Simulation summary

Formula, Case, Method, Remark, Log10 of the rate constant of crossing the barrier in s⁻¹ (100 °C), Log10 of the rate constant of crossing the barrier in s⁻¹ (200 °C), Log10 of the rate constant of crossing the barrier in s⁻¹ (300 °C), Log10 of the rate constant of crossing the barrier in s⁻¹ (400 °C)
amorphous SiO2 with 4.1 OH per nm², "reaction O-H* + O-Fe(iPr-amd)* → (O)2Fe* + HiPr-amd (later ligand exchange; following O-H* + Fe(iPr-amd)2 → O-Fe(iPr-amd)* + HiPr-amd; the grafted Fe is bonded to one O of the surface; iPr-amd = N,N'-diisopropylacetamidinato), 1.45 nm² cell", transition-state theory on rev-vdW-DF2//r2SCAN+rVV10, r2SCAN+rVV10 missed its lab check on barriers; a lower path may exist; may be largely strain; one patch of a glass that a learned potential made; the products lie above the transition state, 9.9, 10.5, 10.8, 11.1